Simulation summary

* melt-quenched amorphous InGaZnO4 (quench rate 270 K/ps), O atom (bonded to 2 Ga; 2.90 Å from the defect) at an O vacancy holding one H (charge +1; as H on metal; the missing O was bonded to 2 In and 1 Zn; nearest metals Zn at 1.9 Å, In at 2.1 Å, In at 2.3 Å, Ga at 3.2 Å and Ga at 3.3 Å): r2SCAN (remark: not checked against measurements; a learned potential made the glass; without the cell's charged background, about 0.2 eV higher per unit of positive charge; with the core hole its sign may differ) O 1s binding energy shift without final-state effects, relative to the O average in the defect-free film -0.18 eV, change in the atom's initial-state O 1s binding energy on introducing the defect 0.10 eV